{"formula": "fluorinated (10-10) facet of wurtzite-phase ZnO carrying 11.9 F per square nanometre", "case": "ligand transfer F* + Sn(acac)2 → acac* + SnF(acac), which hands acac to a top Zn atom (originally bonded to 4 F and 1 O), surface unit cell of 1.34 nm²", "xc": "r2SCAN+rVV10", "remark": "the saddle may be that of another motion; the surface is metastable, as it has a lower form", "zero-point correction to the activation barrier (from the adsorbed state) [eV]": -0.02, "zero-point correction to the transition-state energy (relative to the separated reactants) [eV]": -0.02}
{"formula": "water molecule taken up intact or as two OH groups by an amorphous oxide of indium, gallium and zinc in the atomic ratio 2:1:3", "case": "at a site beside a void where it rests at charge 0 as two hydroxyls, with O bonded to Zn at 1.97 Å, Zn at 2.08 Å, In at 2.26 Å, and O bonded to Ga at 1.84 Å, Zn at 2.04 Å, Fermi level at the conduction band minimum, against water vapour", "xc": "DFT-HSE06", "remark": "a learned potential made the glass; not checked against measurements, and a related check on crystals missed; without dispersion; one site in one model", "formation energy (charge 0) [eV]": -0.76}
{"formula": "tetragonal (P42/nmc) HfO2 with Ca on 6.25% of the cation sites and Mo on 6.25% of the cation sites", "case": "stress-free, one quasi-random Hf28Ca2Mo2O64 cell", "xc": "r2SCAN+rVV10", "remark": "this method missed its lab check; the tetragonal cell is distorted, and is tetragonal only on average", "energy relative to the polar Pca21 phase [meV per formula unit]": 7.1}
{"formula": "β-silicon nitride", "case": "C_N-V_N, most stable geometry for each charge state", "xc": "DD-r2SCAN", "remark": "not checked against measurements", "lowest principal value of the elastic dipole (positive if it expands the crystal) (charge 0) [eV]": 0.1, "middle principal value of the elastic dipole (positive if it expands the crystal) (charge 0) [eV]": 0.5, "highest principal value of the elastic dipole (positive if it expands the crystal) (charge 0) [eV]": 3.0}
{"formula": "a-InGaZnO (In:Ga:Zn = 2:1:1)", "case": "O atom (bonded to 1 In and 2 Ga; 3.49 Å from the defect) at an O vacancy holding one H (charge +1; as H on metal; the missing O was bonded to 1 In and 2 Ga; nearest metals Ga at 1.8 Å, In at 2.0 Å, Ga at 2.7 Å, Zn at 3.2 Å and In at 3.3 Å)", "xc": "DFT-r2SCAN", "remark": "not checked against measurements; a learned potential made the glass; without the cell's charged background, about 0.2 eV higher per unit of positive charge; with the core hole its sign may differ", "initial-state O 1s binding-energy shift (relative to its element's mean in the defect-free film) [eV]": 0.13, "initial-state O 1s binding-energy shift (relative to the same atom without the defect) [eV]": -0.01}
{"formula": "a free-standing (100) film of 6 cation layers cut from polar orthorhombic (Pca21) Hf0.5Zr0.5O2", "case": "polar axis c, Hf and Zr in alternate planes, with 1 × (O replaced by 2 Cl) on each face per 26 Å² cell", "xc": "one-shot HSE06 on r2SCAN+rVV10 orbitals and geometries", "remark": "not checked against measurements", "surface energy (mean of both faces, relative to the crystal and free HCl and H2O at 0 K) [J/m2]": 1.04, "energy relative to the bulk monoclinic (P21/c) phase and free HCl and H2O at 0 K [meV per cation]": 341.6, "energy of the crystal that it was cut from relative to the bulk monoclinic (P21/c) phase [meV per cation]": 66.1, "energy change from the bare film (per O replaced by 2 Cl, taking up HCl and giving off H2O, negative if favorable) [eV]": -0.657, "change in ionisation energy from the bare film (from the bulk band edge, mean of both faces) [eV]": 1.27}
{"formula": "gas-phase reaction TaF5 + H2 → TaHF4 + HF", "xc": "ωB97M-V//PBE0-D3(BJ)", "remark": "not checked against measurements", "reaction enthalpy at 298 K [kJ/mol]": 157.8, "Gibbs energy of reaction at 298 K and 1 bar [kJ/mol]": 148, "Gibbs energy of reaction at 500 K and 1 bar [kJ/mol]": 141, "Gibbs energy of reaction at 700 K and 1 bar [kJ/mol]": 135}
{"formula": "Mo(EtCp)2 adsorbed on Mo(110)", "xc": "rev-vdW-DF2", "shortest bond from adsorbate Mo to surface Mo [Å]": 2.58, "shortest bond from adsorbate C to surface Mo [Å]": 2.18, "shortest bond from adsorbate H to surface Mo [Å]": 2.06, "longest C-C bond length within the adsorbate [Å]": 1.53, "longest Mo-C bond length within the adsorbate [Å]": 2.43, "C-H bond length within the adsorbate [Å]": 1.15}
{"formula": "zinc-blende indium(III) phosphide", "sg": "F-43m", "case": "Pb_In, q = +1, defect density 1×10²⁰ cm⁻³, without phonon-carrier scattering", "xc": "HSE06 (partly with r2SCAN force constants) + T-matrix and Boltzmann transport", "remark": "the same calculation in r2SCAN missed its lab check on dopants that give free carriers; the defect's scattering is probably a little low", "mean phonon-defect scattering rate (0.5 THz) [ns⁻¹]": 0.033, "mean phonon-defect scattering rate (1 THz) [ns⁻¹]": 0.90, "mean phonon-defect scattering rate (1.5 THz) [ns⁻¹]": 20, "mean phonon-defect scattering rate (2 THz) [ns⁻¹]": 38, "mean phonon-defect scattering rate (3 THz) [ns⁻¹]": 15}
{"formula": "α-quartz SiO2", "sg": "P3221", "case": "interstitial N, net spin 0 μB at charge +1 and 1 μB at charge 0", "xc": "DFT-HSE06", "remark": "such energies were too low in their lab check", "vertical emission energy if radiative (electron capture at charge +1) [eV]": 3.89, "vertical photoionization energy (electron release from charge 0) [eV]": 7.05, "vertical emission energy if radiative (hole capture at charge 0) [eV]": 0.77, "vertical photoionization energy (hole release from charge +1) [eV]": 3.94}
{"formula": "Co (0001), bare", "case": "reaction CoCp2 → Co(C5H5)* + C5H5* (CoCp2 = bis(cyclopentadienyl)cobalt), 0.84 nm² surface unit cell", "xc": "optB88-vdW//r2SCAN+rVV10", "remark": "r2SCAN+rVV10 missed its lab check on barriers; from a constrained structure, not a true saddle", "transition-state energy (relative to the separated reactants) [eV]": -0.83}
{"formula": "polar Pca2₁ phase of HfO2 with 3.12 cat.% Gd and 3.12 cat.% Nb", "case": "no applied stress, Hf30GdNbO64 quasirandom supercell (one configuration), homogeneous reversal via polar-spacer layer interchange", "xc": "DFT-PBEsol", "remark": "the same calculation in r2SCAN+rVV10 missed its lab check; another path to the same state is lower; real films switch at far lower fields", "intrinsic coercive field from the path's steepest slope (forward) [MV/cm]": 15.1, "intrinsic coercive field from the path's steepest slope (backward) [MV/cm]": 15.6}
{"formula": "amorphous InGaZnO4", "case": "O atom (bonded to 2 In and 2 Zn; 3.46 Å from the defect) at interstitial H (charge -1; as a hydroxyl; nearest metals Ga at 2.5 Å, In at 2.6 Å, Zn at 2.8 Å, Zn at 2.9 Å and In at 3.1 Å)", "xc": "HSE06 on r2SCAN geometries", "remark": "such values missed their lab check; a learned potential made the glass; it may ionize in a larger cell; metals trap two of the electrons, and in HSE06 such forms are almost never as stable as charge +1", "quadrupole coupling C_Q of ¹⁷O [MHz]": -2.99}
{"formula": "gas-phase dissociation MoCp(CO)(NO)⁺ → Mo(CO)(NO) + Cp⁺", "xc": "ωB97M-V//ωB97X-D3(BJ)", "remark": "not checked against measurements; the double hybrid and the other functionals disagree; a ground state's spin is unsure", "dissociation energy at 0 K [eV]": 5.97}
{"formula": "Ta(CH3)Cl2(a) → Ta(CH3)Cl(a) + Cl(a) on the Si-terminated (10-12) face of TaSi2", "xc": "harmonic transition-state theory on rev-vdW-DF2", "remark": "this method missed its lab check on barriers; the surface itself rearranges", "log10 of the forward rate constant in s⁻¹ (200 °C)": 8.1, "log10 of the forward rate constant in s⁻¹ (300 °C)": 9.0, "log10 of the forward rate constant in s⁻¹ (400 °C)": 9.6}
{"formula": "SiCl3CH2CHCH2 on the Co/Si-terminated (110) surface of CoSi2", "xc": "RPBE//rev-vdW-DF2", "remark": "the same calculation in rev-vdW-DF2 missed its lab check", "adsorption energy (negative if bound) [eV]": -0.02, "formation energy (against CH4(g), SiH4(g), HCl(g) and H2(g)) [eV]": 1.11}
{"formula": "AlN in the flat-layer P6_3/mmc-type hexagonal structure (planarity imposed), 83.3% of cation sites occupied by Ga", "case": "cell and ions relaxed to zero stress, single Ga40Al8N48 SQS cell", "xc": "DFT-PBEsol", "lattice constant a [Å]": 3.304, "lattice constant c [Å]": 4.636}
{"formula": "gas-phase oxidative addition RhCp(CO) + H2O → RhHCp(OH)(CO)", "xc": "r2SCAN-D4//ωB97X-D3(BJ)", "remark": "the same calculation in ωB97M-V missed its lab check on activation energies", "activation enthalpy at 298 K (from separated reactants, singlet path) [kJ/mol]": -17.1}
{"formula": "reaction RuCp2* → Ru(Cp)* + (Cp)* on Ru(0001) precovered with 1.3 (Cp) per nm²", "case": "1.59 nm² surface supercell", "xc": "optB88-vdW//rev-vdW-DF2", "remark": "the same calculation in rev-vdW-DF2 missed its lab check on clean surfaces' barriers; DFT didn't follow the whole path; it binds differently on the clean surface; the clean surface's value is doubtful", "energy of the transition state less that on the clean surface, both relative to the gas [eV]": 0.50}
{"formula": "hydroxylated m-ZrO2(-111) surface at a bridging OH coverage of 4.5 nm⁻²", "case": "band of the bend of OH bonded to Hf and Zr (mixed with the Hf-O stretch of OH bonded to Hf and Zr; the 3rd highest in wavenumber of 3 such; one mode per cell) at the reacting site after the step O-H* + HfCl4 → O-HfCl3* + HCl, 1.3 nm² supercell", "xc": "DFT-PBEsol", "remark": "not checked against measurements; the product may have lower forms", "infrared intensity (per cell, field normal to the surface) [km/mol]": 29}
{"formula": "Si(100)-(2×1), with one OH and one H on each dimer, and every OH on the same side of the row versus amorphous HfO2 with 6.7 OH per nm²", "case": "initial uptake of MoO2Cl2 after the inhibitor butanethiol (100 Pa; a full layer wherever it stays), partial pressure of the precursor: 10 Pa", "xc": "transition-state theory on optB88-vdW//r2SCAN+rVV10 (no better than guessing on published processes)", "remark": "r2SCAN+rVV10 missed its lab check on sticking probabilities; first steps on ideal surfaces, not a film's selectivity; one patch of a glass that a learned potential made; the limits are for a further step that takes 1 s or no time; this approach missed its lab check on selectivity", "lower limit of log10 of the uptake rate on hydroxylated Si over that on HfO2 (250 °C)": -2.4, "upper limit of log10 of the uptake rate on hydroxylated Si over that on HfO2 (250 °C)": 0.7}
{"formula": "single Cs atom on freestanding monolayer 1H-MoS2 with one Mo and its six coordinating S atoms removed", "case": "relaxed adsorbed position, 74 atoms per periodic cell of the sheet", "xc": "r2SCAN+rVV10", "highest filled level relative to the vacuum (on the atom's side) [eV]": -5.10, "lowest empty level relative to the vacuum (on the atom's side) [eV]": -4.75}
{"formula": "AlN (wurtzite), Sc content 50% of cation sites", "case": "(0001) film, εxx = εyy = -3%, single SQS cell (Al24Sc24N48)", "xc": "HSE06 on r2SCAN+rVV10 geometries", "remark": "this method missed its lab check", "calculated band gap (counting any defect levels) [eV]": 4.52}
{"formula": "polar orthorhombic (Pca21) ZrO2 with Al on 6.25% of the cation sites and compensating vacancies on 1.56% of the O sites", "case": "(001) film at +1% biaxial strain, one quasi-random Zr30Al2O63 cell, single domain, axis 1 the long one and 3 along the polarization as counted from fluorite", "xc": "r2SCAN+rVV10", "remark": "not checked against measurements", "piezoelectric constant e33 [C/m²]": -1.41, "piezoelectric constant e31 [C/m²]": -1.40, "piezoelectric constant e32 [C/m²]": -1.79, "piezoelectric constant e15 [C/m²]": -0.20, "piezoelectric constant e24 [C/m²]": 1.03}